formula  symmetry  theory  mass per unit volume [g cm⁻³]  formation energy ΔEcp relative to the most competing phases [meV/atom]  E_coh per atom [eV/atom]
Pb2La2O7  Cmc21  DFT-r2SCAN  7.94  135  5.23